[r2SCAN meta-GGA] Hf₂RuZn in P4/mmm: bulk resistivity times mean free path along the axis where the product is largest = 28.3 ×10⁻¹⁶ Ω m²
[r2SCAN meta-GGA] Ca₃Ag₄ in R3̄: bulk resistivity times mean free path along the axis where the product is largest = 21.9 ×10⁻¹⁶ Ω m²
[r2SCAN meta-GGA] SrIn₂Sn₂ in P3̄m1: bulk resistivity times mean free path along the axis where the product is largest = 87.3 ×10⁻¹⁶ Ω m²
[r2SCAN meta-GGA] BaSrIn in Pnma: bulk resistivity times mean free path along the axis where the product is largest = 53.4 ×10⁻¹⁶ Ω m²
[r2SCAN meta-GGA] ZrNiAs in P63/mmc: bulk resistivity times mean free path along the axis where the product is largest = 182 ×10⁻¹⁶ Ω m²
[r2SCAN meta-GGA] In₆Sn in R3̄: bulk resistivity times mean free path along the axis where the product is largest = 9.83 ×10⁻¹⁶ Ω m²
[r2SCAN meta-GGA] Sr₂AgAu₂ in Immm: bulk resistivity times mean free path along the axis where the product is largest = 28.6 ×10⁻¹⁶ Ω m²
[r2SCAN meta-GGA] Nb₆RhZn in I4/mmm: bulk resistivity times mean free path along the axis where the product is largest = 18.3 ×10⁻¹⁶ Ω m²